DFT results

Crystal; Symmetry; Case; Theory; Result; lab value
monoclinic Zn6GaAl3O12; #8; (001)-plane biaxial strain: +1%; r2SCAN; "a 28.02 Å; b 3.160 Å; length of lattice vector c 5.358 Å; ρ 5.157 g cm⁻³; mean NN distance 1.931 Å; minimum first-shell distance around Al 1.759 Å"; -
rhombohedral CuZnO2; #166; under 12 GPa pressure; PBEsol; "ρ 7.448 g cm⁻³; mean NN distance 2.077 Å; minimum nearest-neighbour distance for Cu 2.079 Å"; -
B2 YZn; Pm-3m; -; PBEsol; "ρ 5.882 g cm⁻³; mean NN distance 3.047 Å; a 3.518 Å; mean bond length between the Zn site and its 8 nearest neighbours 3.047 Å"; a = 3.577 Å (CsCl type, 298 K)
rhombohedral NaY2FeO6; #148; -; PET-OMat-S (machine-learned potential); V/N 12.3 Å³ per atom; -